First-principles data

Formula; Functional; Remark; Result
P4₁2₁2 TeO₂ (101)/Fddd RuAl₂ (111) interface, lattice match 3; r2SCAN+rVV10 with HSE06 band edges; -; "valence offset (film less substrate) -3.04 eV; conduction offset (film less substrate) 0.496 eV"
I4/mmm Pt2Si(112) on P-3m1 SrZn2As2(10-11); r2SCAN+rVV10; this method failed a lab check: work of separation; work of separation 1.28 J/m²
Fm3̄m Au (111)/Pnma SnSe (100); r2SCAN+rVV10; this method failed a lab check: work of separation; work of separation 0.913 J/m²
P3̄m1 CaZn₂P₂ (0001)/Fd3̄m Ge (111); r2SCAN+rVV10; -; "work of separation 1.36 J/m²; shortest distance across 2.48 Å; interface dipole -0.258 eV"
P2/c InNbO4(010) on I-42d CuInSe2(101), fit 2; r2SCAN+rVV10 with HSE06 band edges; -; "valence offset (film less substrate) -2.14 eV; conduction offset (film less substrate) 1.99 eV"
In₀.₂₅Al₀.₂₅Ga₀.₅As/AlAs interface, pseudomorphic on GaAs(001); HSE06 + spin-orbit coupling; -; "electron barrier from the first layer into the second 0.0553 eV; hole barrier from the first layer into the second 0.534 eV; computed first layer's gap 1.38 eV; computed second layer's gap 1.97 eV"
F4̄3m ErNiSb (110)/F4̄3m GaAs (110); r2SCAN+rVV10; -; "work of separation 1.39 J/m²; shortest distance across 2.39 Å; interface dipole -0.860 eV"
R3m GeTe (112̄0)/Ia3̄d Y₃Al₅O₁₂ (110); r2SCAN+rVV10; -; shortest distance across 1.81 Å
Pm3̄m RuAl (111)/R3̄m Bi₂Te₂Se (0001); r2SCAN+rVV10; -; "shortest distance across 2.64 Å; interface dipole 0.360 eV"
Pm3̄m LaSn₃ (100)/P4₂/ncm AuBr (001); r2SCAN+rVV10; this method failed a lab check: work of separation; work of separation 1.17 J/m²
Pm3̄m HfIr₃ (111)/Fm3̄m Pt (111); r2SCAN+rVV10; -; "work of separation 5.26 J/m²; shortest distance across 2.72 Å; contact potential -0.946 eV"
Fm3̄m Au (111)/R3̄ BiI₃ (0001); r2SCAN+rVV10; -; "shortest distance across 3.13 Å; interface dipole 0.746 eV"